First-principles data

[RPBE on r²SCAN geometries] clean (111) surface of aluminum, recoil ejection of Al from the surface, kick 50° from the outward normal at a random open azimuth to the Al atom, which has 9 Al-Al bonds to the surface and is outermost, 0.83 nm² cell at 0 K (remark: the same calculation in r2SCAN missed its lab check on differences between elements' cohesive energies): ΔE for removal of neutral Al to infinity (all atoms frozen) = 3.64 eV
[HSE06 on r²SCAN geometries] amorphous InGaZnO4 quenched at 3 K/ps, In atom (bonded to 5 O; 2.81 Å from the defect) at interstitial H (charge -1; as H on metal; nearest metals Zn at 1.7 Å, In at 1.8 Å, In at 2.8 Å, Ga at 3.3 Å and Zn at 3.5 Å) (remark: such values missed their lab check, which had only other elements; a learned potential made the glass; usually not the lowest form at this charge): QCC C_Q for In-115 = -165 MHz
[PBEsol on r²SCAN+rVV10 geometries] SrRuO3/t-BaTiO3 (P4mm)/SrRuO3 (001) junction with RuO2-terminated electrodes at zero bias (short circuit), 17 cation planes thick, ending in BaO, cubic perovskite SrRuO3 strained to fit the film, abrupt single-domain model, with Pb in place of all the outermost cations at its top interface (remark: not checked against measurements; sensitive to spin; a band edge may be pinned at the Fermi level; a band edge is near the Fermi level in r2SCAN+rVV10, so carriers may spill into the film): ΦBn(P↑) − ΦBn(P↓), averaged over both interfaces = 0.11 eV
[DFT-HSE06] rhombohedral aluminum trifluoride, point defect Si_{F}: r_min(Si–F), charge state q = +3 = 1.64 Å, Si dopant offset from the lattice site at q = +3 = 1.03 Å, r_min(Si–F), charge state q = +2 = 1.68 Å, Si dopant offset from the lattice site at q = +2 = 1.05 Å, r_min(Si–F), charge state q = +1 = 1.74 Å, Si dopant offset from the lattice site at q = +1 = 0.95 Å
[DFT-r2SCAN] a-InGaZnO (In:Ga:Zn = 2:1:1), In atom (with a share of the trapped electrons; neighbours O at 2.18, 2.20, 2.22 and 2.23 Å; nearest metal In at 3.09 Å; 2.04 Å from the defect) at an O vacancy (charge 0; the missing O was bonded to 3 In and 1 Zn; nearest metals In at 1.8 Å, In at 2.0 Å, Zn at 2.1 Å, In at 2.6 Å and Ga at 3.3 Å) (remark: such values missed their lab check, which had only other elements; a learned potential made the glass): QCC C_Q for In-115 = 137 MHz, asymmetry ηQ of the quadrupole coupling tensor = 0.74
[HSE06 on r²SCAN geometries] amorphous Ga2O3, O atom (neighbours Ga at 1.80 Å (which has 4 O), Ga at 1.81 Å (5 O), Ga at 1.93 Å (5 O); H at 2.21 Å; 2.21 Å from the defect) at interstitial H (charge 0; as H on metal; nearest metals Ga at 1.8 Å, Ga at 2.2 Å, Ga at 2.6 Å, Ga at 2.8 Å and Ga at 3.4 Å) (remark: a learned potential made the glass; this form is never the stable one in HSE06): isotropic component of the ¹⁷O hyperfine tensor = -26.8 MHz, ¹⁷O hyperfine principal value (smallest in magnitude) = -18.8 MHz, principal value of A(¹⁷O) with the second-largest magnitude = -18.9 MHz, ¹⁷O hyperfine principal value (largest in magnitude) = -42.5 MHz
[DFT-r2SCAN] tantalum monoarsenide (TaAs) (space group I41md, tetragonal), self-supporting film (orientation (100), thickness 0.69 nm), 4 ML, T = 300 K, I ∥ [001] (remark: not checked against measurements; very sensitive to the Fermi level): ballistic conductance per unit width at E − EF = -0.2 eV = 2.40 G₀/nm, ballistic conductance per unit width at E − EF = -0.1 eV = 1.36 G₀/nm, ballistic conductance per unit width at E − EF = +0.1 eV = 1.50 G₀/nm, ballistic conductance per unit width at E − EF = +0.2 eV = 2.45 G₀/nm
[optB88-vdW//rev-vdW-DF2] MoCl* → Mo* + Cl* on B-precovered Mo(110) (23.2 B/nm²), lateral cell area: 1.12 nm² (remark: this method puts whole depositions too far uphill): reaction energy E_rxn, non-interacting separate adsorbates = 1.43 eV
[PBE0-D3(BJ)//ωB97X-D3(BJ)] the gas-phase ion-pair formation e⁻ + InF2Br → InF2⁺ + Br⁻ + e⁻ (remark: not checked against measurements): minimum energy thermochemically required for the reaction at 0 K = 8.86 eV
[LAK on r²SCAN geometries] amorphous Ga-Zn mixed oxide with a molar Ga-to-Zn ratio of 5:1, Ga atom (neighbours O at 1.91, 1.92, 2.00 and 2.02 Å; nearest metal Ga at 2.87 Å; 1.79 Å from the defect) with the most spin in its sphere at an O vacancy (charge +1; the missing O was bonded to 2 Ga and 1 Zn; nearest metals Ga at 1.8 Å, Ga at 2.1 Å, Zn at 2.4 Å, Ga at 2.8 Å and Ga at 3.2 Å) (remark: a learned potential made the glass; this form is never the stable one in HSE06): atomic s spin population ρs in the PAW sphere = 0.125 electrons, np↑ − np↓ within the atomic PAW sphere = 0.066 electrons, net spin of d character in the atom's projector augmented-wave sphere = 0.004 electrons
[rev-vdW-DF2] bare Ru(0001) substrate, ordered monolayer of the thiol C4H10S (R-SH → RS* + ½ H2, R = butyl), grafting density 5.29 molecules/nm², 1 per simulation cell: number of gauche defects in the tails = 0 per cell, average number of molecule–surface bonds = 3 per molecule, mean bond length between adsorbate S and surface Ru = 2.34 Å
[HSE06 + transition-state theory with a kT/h prefactor] a Si dangling bond (backed by two Si and one O) near the interface of HfO2/SiO2 on Si(001), 0.6 Å into the Si from interface 1, the upper (001) face of Si against SiO2, total charge 0, reaction: Si-H + H2O → Si-OH + H2 (remark: one path at one site in one model; the molecule starts bonded to another atom; not checked against measurements): lg(kf/s⁻¹), ZPE-corrected, at 125 °C = -29.3, lg(kf/s⁻¹), ZPE-corrected, at 400 °C = -11.8
[r²SCAN+rVV10] monoclinic P21/c phase of HfO2 with 3.12% of the O atoms removed for charge compensation and 12.5% of the cations replaced by Al, layer by layer, in adjacent cation planes normal to the b axis of the ferroelectric phase, fully relaxed Hf28Al4O62 supercell (remark: not checked against measurements): average high-frequency dielectric constant ε∞ = 4.34
[LAK on r²SCAN geometries] amorphous In-Ga-Zn oxide (In:Ga:Zn = 1:1:2), In atom (neighbours O at 2.01, 2.11, 2.20, 2.25 and 2.26 Å; nearest metal Zn at 2.96 Å; 2.32 Å from the defect) at an O vacancy (charge +1; the missing O was bonded to 1 In, 1 Ga and 2 Zn; nearest metals Zn at 1.7 Å, Zn at 2.0 Å, In at 2.3 Å, Ga at 2.9 Å and Ga at 3.7 Å) (remark: not checked against measurements; a learned potential made the glass; the isotropic part lacks core polarization; this form is never the stable one in HSE06): isotropic hyperfine constant A_iso of ¹¹⁵In = 24.0 MHz, weakest principal hyperfine coupling to the indium-115 nucleus = 6.0 MHz, principal hyperfine parameter Aii of ¹¹⁵In (second largest in magnitude) = 12.0 MHz, ¹¹⁵In HFCC (largest-magnitude principal component) = 55.0 MHz
[r²SCAN+rVV10] amorphous Si3N4 with surface densities of 4.3 NH2 and 4.3 NH per nm², dimethylbis(methylcyclopentadienyl)hafnium adsorbed on a full inhibitor layer of acetylacetone (enol) (bound by Hacac + NH2* → C5H7O2* + NH3; 3.4 per nm²), less one molecule per cell,, slab cell with a surface area of 1.16 nm² (remark: not checked against measurements; one patch of a glass that a learned potential made; the slab has a lower form): energy of molecular adsorption, with negative values meaning bound = -0.90 eV
[RPBE] Cl migration along a Σ3 [1-10](111) symmetric tilt boundary of bcc-W (remark: the same calculation in r2SCAN missed its lab check): diffusion activation energy along [1-10], including any defect formation = 1.47 eV, diffusion activation energy along [11-2], including any defect formation = 1.47 eV, minimum activation energy over directions, referenced to bulk diffusion = -2.40 eV, activation energy of the triple product sδD_gb minus that of bulk diffusion (easiest direction) = -4.40 eV
[HSE06-D3//r²SCAN+rVV10] SiF4 adsorbed on fluorinated α-Al2O3(0001), with 15.3 bridging F per nm², coverage 0.73 per nm², intact (remark: not checked against measurements): energy of adsorption, negative when adsorption is favorable = -0.26 eV
[transition-state theory on ωB97M(2)//PBE0-D3(BJ)] the gas-phase reaction CoCp2 + NH3 → CoCp(NH2) + CpH (remark: not checked against measurements; the saddle lies below the separated products; far from the other functionals; a ground state's spin is unsure; the products need a change of spin; the barrier from the reactants' complex may be much higher): log10 of the rate per molecule in s⁻¹ at a co-reactant partial pressure of 100 Pa and 200 °C = -18.0, log10 of the rate per molecule in s⁻¹ at a co-reactant partial pressure of 100 Pa and 300 °C = -13.2, log10 of the rate per molecule in s⁻¹ at a co-reactant partial pressure of 100 Pa and 400 °C = -10.8
[rev-vdW-DF2//r²SCAN+rVV10] ZnF2 surface with (110) orientation, reaction Zn* + 2 F* + Al(CH3)3(g) → Zn vacancy + ZnF(CH3)(g) + AlF(CH3)2(g) at a top Zn atom (originally bonded to 5 F), A = 1.65 nm² per surface cell (remark: r2SCAN+rVV10 missed its lab check on which materials etch): energy of the overall reaction per atom removed = 1.54 eV
[RPBE-D3//r²SCAN+rVV10] B2H6 adsorbed on single-layer MoS2 without a substrate, undissociated, 0.72 molecules/nm² (remark: not checked against measurements): energy of adsorption, negative when adsorption is favorable = -0.26 eV
[RPBE on r²SCAN+rVV10 geometries] one Co atom on free-standing graphene with a single C vacancy under 6% biaxial tensile strain (remark: the same calculation in r2SCAN+rVV10 missed its lab check): E_ads at the most favorable site, referenced to the isolated atom, positive for binding = 7.66 eV, transition-state energy relative to the isolated atom, for passage through the sheet = -6.50 eV, energy at the most stable site relative to an adatom on the pristine sheet = -6.61 eV, transition-state energy of through-layer migration, adatom on the pristine layer as reference = -5.44 eV
[r²SCAN ΔSCF on r²SCAN+rVV10 geometries] Ir(111)-(2×2) with 0.25 ML of O in fcc sites, surface Ir atom (bonded to 9 Ir, and to C of the adsorbate; 1.1 Å below the adsorbate-free surface's top heavy atom) beside reacted COS (split into CO (on Ir) and S (on Ir)), adsorbed at a surface density of 0.98 × 10¹⁴ per cm² (remark: its lab check passed, but had no case like this; other products may be lower): EB(Ir 4f7/2) (EF = 0, calibrated to one experimental line) = 60.92 eV, Ir 4f7/2 chemical shift referenced to the substrate's own Ir 4f7/2 line = 0.11 eV, initial-state contribution to the Ir 4f7/2 core-level shift relative to the substrate peak = -0.25 eV, final-state (screening) contribution to the Ir 4f7/2 binding energy shift from the substrate line = 0.36 eV
[one-shot HSE06 on r²SCAN+rVV10 orbitals and geometries] freestanding HfO2 membrane with (001) faces and 3 cation layers, derived from the polar oIII polymorph (Pca2_1), polar axis along c, 1×2 supercell, 1 O²⁻ transferred from the negative to the positive surface per 52 Å² (remark: not checked against measurements; it may have no barrier to the lower form; only metastable; the k-mesh can miss a band edge): bulk-referenced electron affinity (positive polarization face) = 3.13 eV, electron affinity χ of the negatively poled surface, referenced to the bulk conduction band minimum = 2.36 eV
[scalar-relativistic Hartree-Fock] single gas-phase pair of neutral Sb and Pt atoms, spin-polarized (unrestricted), lowest state found (remark: unlike r2SCAN's): number of excess majority-spin electrons at a distance of 0.6 Å = 3, number of excess majority-spin electrons at a distance of 1.2 Å = 1, number of excess majority-spin electrons at a distance of 1.4 Å = 3, number of excess majority-spin electrons at a distance of 1.5 Å = 3, number of excess majority-spin electrons at a distance of 2.2 Å = 3